monoclinic Pt4GeSi3 (space group Pm), Sb atom occupying a Si lattice site (site 3 of 3), 1 in 12
functional: PET-OMAD-S (machine-learned potential)
substitution energy E_sub: 1.16 eV

tetragonal ZnIn2S4 (space group I4_1/amd), Cu atom occupying a Zn lattice site, 1 in 4
functional: PET-OMat-S (machine-learned potential)
substitution energy E_sub: 1.38 eV

trigonal HfTi2NbN4 (space group P3m1), Bi atom occupying a Ti lattice site (site 1 of 2), 1 in 8
functional: r2SCAN meta-GGA
remark: doubtful: it includes the strain energy of another functional's geometry
substitution energy E_sub: 8.68 eV

Ag2BiO3 (space group Pc), Hg substituting for Ag (site 1 of 4), 1 in 8
functional: revPBE
remark: doubtful: it includes the strain energy of another functional's geometry
substitution energy E_sub: -0.74 eV